Calculated properties

When As3FeO9 (Cc) is calculated with r²SCAN+U, the rms displacement at 298 K (Fe, a) is 0.080 Å, the rms displacement at 298 K (Fe, b) is 0.085 Å, the rms displacement at 298 K (Fe, c) is 0.081 Å, the rms displacement at 298 K (As, a) is 0.078 Å, the rms displacement at 298 K (As, b) is 0.079 Å and the rms displacement at 298 K (As, c) is 0.080 Å.
When O17Pb15Ti (Pmm2) is calculated with r²SCAN+rVV10, the rms displacement at 298 K (Pb, a) is 0.097 Å, the rms displacement at 298 K (Pb, b) is 0.101 Å, the rms displacement at 298 K (Pb, c) is 0.115 Å, the rms displacement at 298 K (Ti, a) is 0.072 Å, the rms displacement at 298 K (Ti, b) is 0.077 Å and the rms displacement at 298 K (Ti, c) is 0.105 Å.
We ran DFT (r2SCAN) on C4FeHgN4S4 (I-4) and found that its rms displacement at 298 K (Hg, c) is 0.238 Å, its rms displacement at 298 K (Hg, perpendicular to c) is 0.172 Å, its rms displacement at 298 K (Fe, c) is 0.222 Å, its rms displacement at 298 K (Fe, perpendicular to c) is 0.169 Å, its rms displacement at 298 K (C, c) is 0.206 Å and its rms displacement at 298 K (C, perpendicular to c) is 0.174 Å.
When Ag2GeS2Se2Sr (C2) is calculated with DFT (r2SCAN), the rms displacement at 298 K (S, a) is 0.121 Å, the rms displacement at 298 K (S, b) is 0.130 Å and the rms displacement at 298 K (S, c) is 0.117 Å.
We ran DFT (r2SCAN) on AgSe2Tm (P212121) and found that its rms displacement at 298 K (Se, a) is 0.098 Å, its rms displacement at 298 K (Se, b) is 0.101 Å and its rms displacement at 298 K (Se, c) is 0.099 Å.
We ran r²SCAN+U on FeMn3O8 (P63mc) and found that its rms displacement at 298 K (Mn, c) is 0.064 Å, its rms displacement at 298 K (Mn, perpendicular to c) is 0.053 Å, its rms displacement at 298 K (Fe, c) is 0.058 Å, its rms displacement at 298 K (Fe, perpendicular to c) is 0.063 Å, its rms displacement at 298 K (O, c) is 0.073 Å and its rms displacement at 298 K (O, perpendicular to c) is 0.067 Å.
We ran DFT (r2SCAN) on AgGaSSe (Cc) and found that its rms displacement at 298 K (Ag, a) is 0.169 Å, its rms displacement at 298 K (Ag, b) is 0.169 Å, its rms displacement at 298 K (Ag, c) is 0.173 Å, its rms displacement at 298 K (Ga, a) is 0.109 Å, its rms displacement at 298 K (Ga, b) is 0.109 Å and its rms displacement at 298 K (Ga, c) is 0.106 Å.
We ran DFT (r2SCAN) on SrBi2Al2O7 (R32) and found that its rms displacement at 298 K (Sr, c) is 0.094 Å, its rms displacement at 298 K (Sr, perpendicular to c) is 0.099 Å, its rms displacement at 298 K (Bi, c) is 0.095 Å, its rms displacement at 298 K (Bi, perpendicular to c) is 0.098 Å, its rms displacement at 298 K (Al, c) is 0.101 Å and its rms displacement at 298 K (Al, perpendicular to c) is 0.086 Å.
We ran DFT (r2SCAN) on Na4PbGe2S6 (C2) and found that its rms displacement at 298 K (Na, a) is 0.155 Å, its rms displacement at 298 K (Na, b) is 0.148 Å, its rms displacement at 298 K (Na, c) is 0.152 Å, its rms displacement at 298 K (Pb, a) is 0.115 Å, its rms displacement at 298 K (Pb, b) is 0.115 Å and its rms displacement at 298 K (Pb, c) is 0.126 Å.
We ran DFT (r2SCAN) on CuF2O3W (P21/m) and found that its rms displacement at 298 K (Cu, a) is 0.107 Å, its rms displacement at 298 K (Cu, b) is 0.088 Å, its rms displacement at 298 K (Cu, c) is 0.073 Å, its rms displacement at 298 K (W, a) is 0.057 Å, its rms displacement at 298 K (W, b) is 0.073 Å and its rms displacement at 298 K (W, c) is 0.060 Å.
When BaAgAuGeS4 (C2) is calculated with r²SCAN+rVV10, the rms displacement at 298 K (S, a) is 0.111 Å, the rms displacement at 298 K (S, b) is 0.127 Å and the rms displacement at 298 K (S, c) is 0.113 Å.
We ran r²SCAN+U on NiCo2SiO4 (Cm) and found that its rms displacement at 298 K (Si, a) is 0.082 Å, its rms displacement at 298 K (Si, b) is 0.066 Å, its rms displacement at 298 K (Si, c) is 0.070 Å, its rms displacement at 298 K (O, a) is 0.093 Å, its rms displacement at 298 K (O, b) is 0.081 Å and its rms displacement at 298 K (O, c) is 0.085 Å.